crystal	space group	case	functional	remark	result
niobium iron antimonide	P6_3mc	-	DFT (r2SCAN)	doubtful: the gap is so narrow that the bands may be inverted	electron effective mass 2.66 m0
RuNa2Br6	R-3	on the lattice of Ag2RuBr6	r2SCAN+rVV10	-	D(E) averaged from about 0.2 eV below to about 0.2 eV above E_F 0.584 states/eV per atom; spin polarization around the Fermi energy -100 %; maximum local spin moment 1.442 μ_B
CuMgSTe	P4/mmm	-	DFT (r2SCAN)	-	formation energy per atom -0.6 eV atom⁻¹
CuGeF6	R-3	-	DFT (PBEsol)	-	spin polarization around the Fermi energy -99.20 %; maximum local spin moment 0.773 μ_B
BaMg2Au2	I4/mmm	+0.75% uniaxial strain along [001]	DFT (r2SCAN)	-	a-axis lattice constant 4.450 Å; c-axis length 12.75 Å; density 7.626 g/cc; ⟨d_NN⟩ 2.914 Å; minimum distance from Au to its nearest neighbors 2.767 Å; longest center-to-vertex distance in the Au coordination polyhedron 3.087 Å
W2CrTe4Se2	P3m1	-	rev-vdW-DF2	-	mean atomic volume 24 Å3/atom
silver aluminate	P6_3/mmc	+1.2% shear strain between [11-20] and [1-100]	DFT (r2SCAN)	doubtful: two programs disagree under PBEsol	reciprocal of the direction-averaged inverse hole effective mass 3.056 m0
Au2Pd3Sr	P6/mmm	-	SCAN	-	D(E) averaged from about 0.2 eV below to about 0.2 eV above E_F 0.550 states/eV per atom
Cd8SSe2Te5	Pmm2	-	hybrid DFT (HSE06)	-	mean atomic volume 32 Å3/atom
VPSe	Immm	-	DFT (PBEsol)	-	D(E) averaged from about 0.2 eV below to about 0.2 eV above E_F 0.790 states/eV per atom; spin polarization around the Fermi energy 12.81 %; maximum local spin moment 0.262 μ_B
Sn2HfSSe5	P3m1	-	PET-OMat-S+D3(BJ) (machine-learned potential)	-	mean atomic volume 25 Å3/atom
PdSiS	Pca2_1	-	BEEF-vdW	doubtful: the gap is so narrow that the bands may be inverted	reciprocal of the direction-averaged inverse hole effective mass 0.360 m0